DFT results

We ran harmonic transition-state theory on r2SCAN+rVV10//rev-vdW-DF2 on the decomposition of surface-bound CH$_{3}$C(CH$_{2}$)OH to surface-bound CH$_{3}$C(CH)OH and hydrogen adatom on Ir(100) (remark: the same calculation in rev-vdW-DF2 missed its lab check on barriers) and found that its 200 °C forward rate constant, log10(k/s⁻¹) is 11.1, its 300 °C forward rate constant, log10(k/s⁻¹) is 11.4, its 400 °C forward rate constant, log10(k/s⁻¹) is 11.6, its common logarithm of the rate constant of the back reaction in s⁻¹ per site, at 300 °C and unit coverages is 6.8 and its log10 of the reactive sticking coefficient at 300 °C is 0.0. When the reaction Si-H + HBr → Si-Br + H2 of one molecule with one Si-H bond in amorphous SiC:H with a hydrogen content of 42 at.% (simulation cell Si$_{40}$C$_{44}$H$_{60}$) (at one 1.48 Å bond picked as typical, with the attacked Si bonded to 1 H and 3 C, and the leaving H to 1 Si, in the product) is calculated with r2SCAN+rVV10 (remark: the glass is a bond-switching model), the Si···Br separation of the attacked centre and the guest molecule's Br is 2.30 Å. When interstitial H in amorphous In2O3 (in cells of 150 atoms) (150-atom supercell, sample 2) is calculated with HSE06 + transition-state theory with r2SCAN prefactors (remark: a learned potential made the glass; the activation energy is too high, to judge by measurements on In-Ga-Zn oxides), the Arrhenius activation energy of the defect diffusivity (q = +1, 100–400 °C) is 1.41 eV and the log10 of the pre-exponential factor of the diffusion coefficient in cm²/s, q = +1, from 100 to 400 °C is -1.5. When an O atom (bonded to H, and to 3 W of the surface) of intact adsorbed OH on bare W(110) slab (coverage = 0.88/nm2) is calculated with r2SCAN+rVV10, the O-H bond distance is 0.96 Å, the closest O–W contact distance to the surface is 2.13 Å, the max. O-W bond length (adsorbate-substrate) is 2.23 Å and the perpendicular height above the outermost heavy atom of the adsorbate-free substrate is 1.4 Å. We ran HISS on a Si monovacancy near the interface between SiO$_{2}$ and Si(111) (Δz = 4.9 Å into Si from interface 1, site with coordination 4 (all Si)) (remark: one site in one model; one charge is only metastable; a nearby site is lower; a lower state of another sort isn't counted; the same calculation in HSE06 missed its lab check) and found that its Fermi energy relative to the Si VBM at which charge states +2 and +1 are equally stable is -0.15 eV. We ran PW6B95-D3(BJ)//ωB97X-D3(BJ) on the gas-phase abstraction NiCl2 + GeH3 → NiCl + GeH3Cl (remark: the same calculation in ωB97M-V missed its lab check on transition metals' reaction enthalpies) and found that its ΔH of reaction at 298 K is -57.7 kJ/mol. We ran HSE06 on r2SCAN+rVV10 geometries on wurtzite-type Al$_{0.75}$Sc$_{0.25}$N with zinc substituted on 8.33% and titanium on 8.33% of the cation sites (zero stress, one Al$_{28}$Sc$_{12}$Ti$_{4}$Zn$_{4}$N$_{48}$ SQS supercell, coherent switching path through the planar layered-hexagonal structure) (remark: not checked against measurements) and found that its transition-state energy for polarization switching, relative to the initial polar state is 78.0 meV per formula unit. When Ir on Ga's site in zinc-blende GaP [F-43m] (charge +2, atom: P with 1 Ir at 2.27 Å and 3 Ga at 2.43 Å, 2.3 Å from the defect) is calculated with r2SCAN ΔSCF (remark: such values missed their lab check, which had only other elements; one k-point can split like atoms by about 0.3 eV), the initial-state P 2p binding-energy shift with respect to the pristine crystal is 1.30 eV. We ran HSE06 on r2SCAN geometries on a Zn atom (bonded to 4 O; 2.68 Å from the defect) at interstitial H (charge -1; as a hydroxyl; nearest metals In at 2.6 Å, Zn at 2.7 Å, In at 2.7 Å, Zn at 2.9 Å and Zn at 2.9 Å) in amorphous In-Zn-O with In:Zn = 1:3 (remark: such values missed their lab check; a learned potential made the glass; it may ionize in a larger cell; metals trap two of the electrons, and in HSE06 such forms are almost never as stable as charge +1; includes a lasting rearrangement of the glass) and found that its C_Q(⁶⁷Zn) is 17.6 MHz. When Nb in place of one Ni atom 3.3 Å below the Ni/Si-terminated NiSi(010) surface (axes b < a < c) is calculated with rev-vdW-DF2 (remark: this method missed its lab check on pure metals), the substitution energy of Nb for Ni relative to solid Nb and ferromagnetic bulk Ni is 1.80 eV and the segregation energy ΔE$_{seg}$ referenced to a like site 5.0 Å beneath the surface (negative values favour this site) is -0.17 eV. When ZrO$_{2}$:Mg,W (6.25 and 6.25 cat%, respectively) in the monoclinic P21/c phase (fully relaxed, single Zr$_{28}$Mg$_{2}$W$_{2}$O$_{64}$ SQS) is calculated with r²SCAN (remark: not checked against measurements), the energy above the polar orthorhombic phase (Pca2_1) is -43.5 meV per formula unit. When interstitial Re in amorphous Ta$_{50}$Si$_{20}$N$_{30}$ (atom relaxed after insertion at the largest voids, unweighted mean over sites) is calculated with r²SCAN (remark: this method missed its lab check; a learned potential made the glass; an estimate, as the glass settled further at some sites; single hops understate the barrier to diffusion), the saddle-point energy of the lowest-barrier hop relative to bulk Re is 2.06 eV.